Calculated properties

crystal  symmetry  system  method  remark  result
Zr3Ni3Al2Ga  Amm2  with the lattice vectors of Zr3Pt3Al2Ga  PBEsol+DMFT  -  largest lasting moment of a d shell in the paramagnet 0.073 μB; largest instantaneous moment of a d shell 1.057 μB; mass enhancement of the quasiparticles 1.113
Ba2SrRuSe6  R-3  -  DFT-PBEsol  -  density of states within about 0.2 eV of the Fermi level 0.850 states/eV per atom; spin polarisation near the Fermi level 12.74 %; largest spin moment on one atom 1.103 μB
Cu2In2SSe3  P1  -  DFT (r2SCAN)  -  density 5.480 g/cm³; mean distance to the nearest neighbour 2.404 Å; lattice constant a 7.047 Å; lattice constant b 7.050 Å; lattice constant c 8.109 Å; mean distance from the In site to its 4 nearest neighbours 2.589 Å
Fe2VCSn  P4/mmm  -  WC  not the ground state; doubtful: it includes the strain energy of another functional's geometry  formation energy -0.10 eV per atom
ThRhAs  F-43m  with the lattice vectors of ThRhSb  revM06  -  theoretical band gap 2.10 eV
ordered ZnS0.5Te0.5  I-42d  -  DFT (r2SCAN)  -  density 5.087 g/cm³; mean distance to the nearest neighbour 2.428 Å; lattice constant a 5.751 Å; lattice constant c 11.47 Å; mean distance from the Zn site to its 2 nearest neighbours 2.361 Å
Mg2RuH6  Fm-3m  at 6 gigapascals  MS2  -  electron effective mass 0.75 electron masses
Ti3S2SeTe3  R3  with the lattice vectors of Hf3S2SeTe3  HSEsol  -  theoretical band gap 0.37 eV